Calculated properties

formula, case, theory, shortest N(adsorbate)-Y(surface) bond length [angstrom], shortest Ta(adsorbate)-O(surface) bond length [angstrom], "largest Ta-N bond length change, adsorbed minus free molecule [angstrom]", "largest C-H bond length change, adsorbed minus free molecule [angstrom]", "largest C-N bond length change, adsorbed minus free molecule [angstrom]"
Ta(NtBu)(NEt2)3 adsorbed on bare bixbyite Y2O3(111), "molecular adsorbate, areal density 0.52 nm⁻²", r2SCAN+rVV10, 2.51, 2.19, 0.185, 0.022, 0.022